Simulation summary

As measured, CdTe (F-43m) has an electron affinity of 4.28 eV (p-type). According to PBEsol, the hexagonal cadmium telluride (11-20) surface (P6₃mc) (6.9 Å thick film) has an electron affinity χ of 3.62 eV.

According to MS2, a sheet of 1T-PtSe2 (P-3m1) (2 layers) has an electron affinity χ of 4.61 eV.

According to HSE06@PBE, a sheet of CdI2-type hafnium diselenide (layer count 4) has an electron affinity χ of 4.75 eV.

At the r²SCAN level, the rhombohedral IGZO (11-20) surface (R3m) (8.2 Å thick film) shows an electron affinity χ of 4.33 eV.

According to LDA, the gamma-aluminum hydride (010) surface (3.7 Å thick film) has an electron affinity χ of 3.27 eV.

Measurements on MgO (Fm-3m) find an electron affinity of 1 eV. At the PBE level, the tetragonal magnesium oxide (100) surface (P4₂/mnm) (13.9 Å thick film) shows an electron affinity χ of 2.53 eV.

At the HSE06@PBE level, a sheet of β-gallium(II) sulfide (layer count 2) shows an electron affinity χ of 3.63 eV.

According to LDA, the monoclinic GeSi₂N₄ (010) surface (P2₁/m) (4.4 Å thick film) has an electron affinity χ of 5.45 eV.

At the BLYP level, the rhombohedral sodium yttrium sulfide (11-20) surface (R-3m) (6.0 Å thick film) shows an electron affinity χ of 2.45 eV.

As measured, InAs (F-43m) has an electron affinity of 4.9 eV (300 K). At the PBE+D3(BJ) level, the (11-20) surface of wurtzite InAs (P63mc) (8.7 Å film) shows an electron affinity χ of 3.96 eV.

According to r2SCAN+rVV10, the monoclinic In₄N₃Cl₃ (010) surface (Cm) (7.6 Å thick film) has an electron affinity χ of 5.21 eV.

When GaSe (phase not stated) is measured, the electron affinity is 3.35 eV. According to PBE+D3(BJ), a sheet of γ-GaSe (R3m) (3 layers) has an electron affinity χ of 4.07 eV.